First-principles data

Q: What does PBEsol+DMFT give for MoIr3 (I4/mmm)?
A: The largest persistent d-electron local moment in the paramagnet is 0.117 μ_B, the maximum instantaneous local moment of a d shell is 1.758 μ_B and the mass enhancement m*/m is 1.042.

Q: What does PBEsol+DMFT give for Pd3Au3In2 (Pmmm, no. 47) (-1.5% uniaxial strain along [001])?
A: The largest persistent d-electron local moment in the paramagnet is 0.016 μ_B, the maximum instantaneous local moment of a d shell is 0.667 μ_B and the mass enhancement m*/m is 1.016.

Q: What does PBEsol+DMFT give for Sc2MnMoO6 (R3)?
A: The largest persistent d-electron local moment in the paramagnet is 4.770 μ_B and the maximum instantaneous local moment of a d shell is 4.795 μ_B.

Q: What does PBEsol+DMFT give for ordered W1.5Mo0.5CuCo5 (P4/mmm, no. 123) (at 5 GPa)?
A: The largest persistent d-electron local moment in the paramagnet is 0.496 μ_B, the maximum instantaneous local moment of a d shell is 1.762 μ_B and the mass enhancement m*/m is 1.537.

Task: estimate the PBEsol+DMFT result for Mn5Ga (Cmmm, no. 65).
Answer: largest persistent d-electron local moment in the paramagnet 2.768 μ_B and maximum instantaneous local moment of a d shell 3.117 μ_B

Q: What does PBEsol+DMFT give for VCo4Ga3 (Cmcm)?
A: The largest persistent d-electron local moment in the paramagnet is 0.371 μ_B, the maximum instantaneous local moment of a d shell is 1.807 μ_B and the mass enhancement m*/m is 1.671.

Task: estimate the PBEsol+DMFT result for Zr2Mo2CrC5 (R3m, no. 160) (-2% uniaxial strain along [0001]).
Answer: largest persistent d-electron local moment in the paramagnet 1.419 μ_B and maximum instantaneous local moment of a d shell 2.296 μ_B

Task: estimate the PBEsol+DMFT result for Ca2MnSbO6 (C2/m, no. 12) (+1.2% shear strain between [001] and [010]) (remark: not the ground state).
Answer: largest persistent d-electron local moment in the paramagnet 3.893 μ_B and maximum instantaneous local moment of a d shell 3.972 μ_B

Task: estimate the PBEsol+DMFT result for VSn4Te10 (P-3m1, no. 164) (-1% uniaxial strain along [11-20]).
Answer: largest persistent d-electron local moment in the paramagnet 2.519 μ_B and maximum instantaneous local moment of a d shell 2.834 μ_B

Task: estimate the PBEsol+DMFT result for Ru3Te2 (R32).
Answer: largest persistent d-electron local moment in the paramagnet 0.288 μ_B, maximum instantaneous local moment of a d shell 1.538 μ_B and mass enhancement m*/m 1.339

Task: estimate the PBEsol+DMFT result for Ni5GaP (P4/mmm) (-0.8% biaxial strain in the (100) plane).
Answer: largest persistent d-electron local moment in the paramagnet 0.033 μ_B, maximum instantaneous local moment of a d shell 0.992 μ_B and mass enhancement m*/m 1.321

Task: estimate the PBEsol+DMFT result for β-manganese dioxide (+0.75% biaxial strain in the (001) plane).
Answer: largest persistent d-electron local moment in the paramagnet 2.895 μ_B and maximum instantaneous local moment of a d shell 3.102 μ_B

Task: estimate the PBEsol+DMFT result for Ti4MnAu3 (P4/mmm, no. 123).
Answer: largest persistent d-electron local moment in the paramagnet 0.507 μ_B, maximum instantaneous local moment of a d shell 1.819 μ_B and mass enhancement m*/m 1.408

Task: estimate the PBEsol+DMFT result for Ni2AgSb (P4/mmm).
Answer: largest persistent d-electron local moment in the paramagnet 0.096 μ_B, maximum instantaneous local moment of a d shell 0.948 μ_B and mass enhancement m*/m 1.421

Q: What does PBEsol+DMFT give for Fe5B2Si (I4/mcm, no. 140)?
A: The largest persistent d-electron local moment in the paramagnet is 1.139 μ_B, the maximum instantaneous local moment of a d shell is 2.028 μ_B and the mass enhancement m*/m is 2.595.

Task: estimate the PBEsol+DMFT result for MnFeIr2Co2In2 (P-4m2, no. 115) (P-4m2 order with 33% unlike pairs).
Answer: largest persistent d-electron local moment in the paramagnet 3.638 μ_B and maximum instantaneous local moment of a d shell 3.793 μ_B